Calculated properties

kappa-FeW4Hf9 was studied in r2SCAN, where its calculated band gap with spin-orbit coupling equals 0.00 eV. Au6ZnIn (Fmmm) was studied in r2SCAN, where its calculated band gap with spin-orbit coupling equals 0.00 eV. tetragonal FeMnTa2 (P4/mmm, No. 123) was studied in r2SCAN, where its calculated band gap with spin-orbit coupling equals 0.00 eV. orthorhombic Ir4RhLa2B4 (Fmmm, No. 69) was studied in r2SCAN, where its calculated band gap with spin-orbit coupling equals 0.00 eV. Within HSE06, LaRh6Si3Sb (P-6m2) is found to have a calculated band gap with spin-orbit coupling of 0.00 eV. Within r2SCAN, monoclinic Au3RuLa4 (Pm, No. 6) is found to have a calculated band gap with spin-orbit coupling of 0.00 eV. Mg4Ir2SnGe (P-6m2) was studied in r2SCAN, where its calculated band gap with spin-orbit coupling equals 0.00 eV. Within r2SCAN, cubic TlPr3 (Pm-3m, No. 221) (remark: 4f levels left out) is found to have a calculated band gap with spin-orbit coupling of 0.00 eV. hexagonal PbCuDy (P63/mmc, No. 194) was studied in r2SCAN (remark: 4f levels left out), where its calculated band gap with spin-orbit coupling equals 0.00 eV. Within r2SCAN, monoclinic Ga2InAu6 (C2/c, No. 15) is found to have a calculated band gap with spin-orbit coupling of 0.00 eV. tetragonal SnNi2Zr2Sb (I-42d, No. 122) was studied in HSE06, where its calculated band gap with spin-orbit coupling equals 0.00 eV. Within r2SCAN, monoclinic Hf6C3O2N (C2/m, No. 12) is found to have a calculated band gap with spin-orbit coupling of 0.00 eV. Within r2SCAN, hexagonal PtLaP (P63/mmc, No. 194) is found to have a calculated band gap with spin-orbit coupling of 0.00 eV. Within r2SCAN, Ni2SnBi (Pmmn) is found to have a calculated band gap with spin-orbit coupling of 0.00 eV. Within r2SCAN, orthorhombic AlIr2MgCa2 (Ibam, No. 72) is found to have a calculated band gap with spin-orbit coupling of 0.00 eV. hexagonal Ga3IrNi2Ti3 (P-62m, No. 189) was studied in r2SCAN, where its calculated band gap with spin-orbit coupling equals 0.00 eV.